{"compound": "Zr(NEtMe)4 adsorbed on bare Co(0001)", "system": "molecular adsorption, coverage 0.68 nm⁻²", "method": "r2SCAN+rVV10", "shortest bond from adsorbate Zr to surface Co [Å]": 3.05, "shortest bond from adsorbate N to surface Co [Å]": 2.10, "largest change in Zr-N bond length on adsorption [Å]": 0.109, "largest change in C-N bond length on adsorption [Å]": 0.039, "largest change in C-H bond length on adsorption [Å]": 0.023}